DFT results

We ran PET-OMat-S+D3(BJ) (machine-learned potential) on the (10-10) surface of hexagonal-diamond Ge in P63/mmc, hexagonal (3.5 Å thick hydrogen-passivated film) and found that its surface formation energy with respect to the bulk and H2 molecules is 0.349 J/m².
We ran PW91 on TlSe-type TlInTe2 (remark: doubtful: so small a gap may close between the k-points) and found that its computed band-gap energy is 0.1 eV. In the lab, it shows a band gap of 0.86 eV (indirect).